At the PBE level, Al3InO6 (No. 7) shows a mixing enthalpy with respect to Pbcn In2O3 and Pbcn Al2O3 of 35.61 meV per atom.